First-principles data

r2SCAN (on a learned potential's structures, which DFT didn't relax again where its forces were small, with any size correction from that potential's own relaxations) gives Li2CO3 [P63/mcm] (ion: Li, by: vacancy, directions: 1) a Li migration energy E_m (vacancy mechanism) of 0.13 eV.